Computed values

WSe6ICl6 in No. 2; r²SCAN+U+rVV10; modulus of the W atomic spin moment with SO coupling 0.62 Bohr magnetons; total ms (with SOC) 0.96 μB per formula unit
La2ThPuSe4 in No. 10; r²SCAN+rVV10; modulus of the Pu atomic spin moment with SO coupling 4.94 Bohr magnetons